{"compound": "In-Zn-O in the amorphous phase (In:Zn at. ratio 1:5)", "system": "In atom (bonded to 5 O; 3.43 Å from the defect) at an O vacancy holding one H (charge -1; as H on metal; the missing O was bonded to 4 Zn; nearest metals Zn at 1.8 Å, Zn at 1.9 Å, Zn at 2.4 Å, Zn at 2.6 Å and Zn at 3.2 Å)", "method": "HSE06 on r²SCAN geometries", "remark": "such values missed their lab check, which had only other elements; a learned potential made the glass; it may ionize in a larger cell; metals trap two of the electrons, and in HSE06 such forms are almost never as stable as charge +1", "¹¹⁵In nuclear quadrupole coupling constant (C_Q) [MHz]": 113}
{"compound": "decomposition of surface-bound CH2CHCH to surface-bound CHCHCH and hydrogen adatom on Rh(211)", "method": "RPBE//rev-vdW-DF2", "remark": "not checked against measurements", "ΔEr (each adsorbed species calculated separately) [eV]": -0.09}
{"compound": "the reaction CH2C* → CH2* + C* on Al/Ni-terminated NiAl(110)", "method": "RPBE//rev-vdW-DF2", "activation energy (Ea) relative to the adsorbed reactant state [eV]": 1.77}
{"compound": "antipolar orthorhombic (Pbca) HfO2", "system": "clamped to the polar phase's (011) plane at -3% biaxial strain, in its own lowest orientation", "method": "LDA", "remark": "not checked against measurements", "min(apc, bpc, cpc) [Å]": 4.963, "bpc (apc ≤ bpc ≤ cpc) [Å]": 4.989, "longest edge of the pseudocubic cell [Å]": 5.027}